DFT results

Within vdW-DF-cx, tin at the germanium position in cubic Cr3Ge (space group Pm-3n, cubic) (on 1 of 8 sublattice sites) is found to have a ΔE_sub of 1.60 eV. Within HSE06, indium at the niobium position in L12 NbRu3 (space group Pm-3m, cubic) (on 1 of 8 sublattice sites) (remark: doubtful) is found to have a ΔE_sub of 2.37 eV. Selenium at the sulfur position (site 3 of 4) in monoclinic HfZr2TaS8 (space group C2/m, monoclinic) (on 1 of 16 sublattice sites) was studied in rev-vdW-DF2 (remark: doubtful: it includes the strain energy of another functional's geometry), where its ΔE_sub equals 0.64 eV. Silicon at the germanium position in cubic V6GeSb (space group Pm-3, cubic) (on 1 of 4 sublattice sites) was studied in r2SCAN, where its ΔE_sub equals -0.45 eV. Within r2SCAN+D3(BJ), Sb substituting for Se in HfSn2Se6 (space group R-3) (1 in 24) is found to have a ΔE_sub of 1.66 eV. Within HSE06, germanium at the boron position in tetragonal rubidium tetracyanoborate (RbBC4N4) (space group I4_1/a, tetragonal) (on 1 of 4 sublattice sites) (remark: doubtful: it includes the strain energy of another functional's geometry) is found to have a ΔE_sub of 4.75 eV. Within BLYP, sulfur at the arsenic position in chalcopyrite zinc tin arsenide (space group I-42d, tetragonal) (on 1 of 16 sublattice sites) (remark: doubtful: it includes the strain energy of another functional's geometry) is found to have a ΔE_sub of -0.37 eV. Within BLYP, lithium at the mercury position (site 1 of 2) in triclinic MgHgSe2 (space group P1, triclinic) (on 1 of 8 sublattice sites) (remark: doubtful: it includes the strain energy of another functional's geometry) is found to have a ΔE_sub of -0.90 eV.